First-principles data

PBEsol predicts that Co7CuNi2 in #156 has an energy of formation of 0.0 eV/atom.

PBEsol predicts that Hg substituting for Ga (site 1 of 3) in InGa3As4 in Pm (1 in 12) has a substitution energy of 1.3 eV.

r2SCAN predicts that In substituting for Ge (site 4 of 4) in Ge4C in P-1 (1 in 24) has a density of states within about 0.4 eV of the Fermi level of 0.083 states/eV per atom.

r²SCAN+D3(BJ) predicts that a 2D sheet of ordered Hf0.6Ti0.4S2 in #12 (2 layers thick) has a mean distance to the nearest neighbour of 2.468 Å, a height between the outermost atoms of 8.784 Å and a mean spacing of the layers of 5.821 Å.

PBEsol gives the neutral O_{i} defect in Co6Mn5Si in #71 (24-atom supercell, elemental reference states) a defect formation energy of 0.3 eV.

mBEEF predicts that a LaSSeY(11-20) slab in #160 (d_slab = 4.0 Å) has a density of states within about 0.2 eV of the Fermi level of 0.938 states/eV per atom.

r2SCAN gives the neutral V_{Mg} defect in HfMgNi4 in #216 (supercell of 24 atoms) a density of states within about 0.4 eV of the Fermi level of 0.747 states/eV per atom.

MACE-MPA-0 (machine-learned potential) gives the Y_{Nb} defect in Au2Nb in #191 (substituted fraction x = 1/9) a substitution energy of -1.4 eV.

r2SCAN gives the neutral Vac_{Ir} defect (site 2 of 3) in Ir4La2Si3V in #115 (supercell of 30 atoms) a density of states within about 0.4 eV of the Fermi level of 0.610 states/eV per atom, a spin polarisation near the Fermi level of -6.95 %, a net spin moment of the cell of 3.257 μB and a largest spin moment on one atom of 1.028 μB.

LDA gives an Al2O3(110) slab in #15 (d_slab = 9.3 Å) an electron affinity of 4.3 eV. When Al2O3 (amorphous) is measured, the electron affinity is 3 eV.

MS2 gives C2Nb in #194 (remark: doubtful: it includes the strain energy of another functional's geometry) an energy of formation of 0.8 eV/atom.

HISS predicts that the W_{Mo} defect in tetragonal BaMoO4 (substituted fraction x = 1/4) has a theoretical widest gap near the Fermi level of 6.529 eV and a theoretical gap between filled and empty levels of 6.529 eV. Experimentally, undoped BaMoO4 (scheelite, I41/a) has an optical gap of 4.3 eV (powder, solid-state synthesis at 900 C, crystallite size 154 nm, UV-Vis absorption).

BEEF-vdW gives CMoTi in #109 a density of states within about 0.2 eV of the Fermi level of 0.719 states/eV per atom.

PBEsol gives Cu substituting for Ni in PdNi4In in F-43m (25% Cu) a density of states within about 0.4 eV of the Fermi level of 1.104 states/eV per atom.

r²SCAN+D3(BJ) gives the Cl_{Se} defect (site 4 of 4) in Pt3SSe4Te in #156 (substituted fraction x = 1/16) a density of states within about 0.4 eV of the Fermi level of 0.265 states/eV per atom.

PET-OMat-S (machine-learned potential) gives Rb3K3Cd6AsP5 in P31m a volume of 30 Å³/atom.